Simulation summary

When CH3O coadsorbed with EtCp on Mo(110) (EtCp preadsorbed at 2.3 nm⁻²) (periodic surface cell of 1.75 square nanometres) is calculated with RPBE//rev-vdW-DF2 (remark: the same calculation in rev-vdW-DF2 missed its lab check on clean surfaces; the clean surface's cell may differ in width), the adsorption energy relative to that on the clean surface (positive = destabilized) is 0.78 eV. We ran RPBE//rev-vdW-DF2 on CH2OH adsorbed on the (0001) face of ruthenium after preadsorption of 1.9 C5H4CH3 groups per nm² (periodic surface cell of 1.59 square nanometres) (remark: the same calculation in rev-vdW-DF2 missed its lab check on clean surfaces; the clean surface's cell may differ in width) and found that its adsorption energy relative to that on the clean surface (positive = destabilized) is 0.18 eV. We ran rev-vdW-DF2 on IrCp(CO)2 adsorbed on Ir(211) precovered with 7.7 NH per nm² (periodic surface cell of 1.82 square nanometres) (remark: this method missed its lab check on clean surfaces; an adsorbate's ring lies on the surface, and has nearly left its metal; a pose with a barely broken bond is lower; an adsorbed state may be short-lived; it may split as it lands) and found that its adsorption energy relative to that on the clean surface (positive = destabilized) is 2.09 eV. We ran RPBE//rev-vdW-DF2 on HCO/Rh(111) with 1.3 acac nm⁻² preadsorbed (1.57 nm² cell, acac: acetylacetonate) (remark: the same calculation in rev-vdW-DF2 missed its lab check on clean surfaces; an adsorbed state may be short-lived; the clean surface's cell may differ in width) and found that its adsorption energy relative to that on the clean surface (positive = destabilized) is 0.01 eV. When a SiH3Cl adsorbate on Si-terminated Mo3Si(110) bearing 5.9 I atoms nm⁻² (periodic surface cell of 1.35 square nanometres) is calculated with optB88-vdW//rev-vdW-DF2 (remark: the same calculation in rev-vdW-DF2 missed its lab check on clean surfaces; it binds differently on the clean surface), the adsorption energy relative to that on the clean surface (positive = destabilized) is 1.13 eV.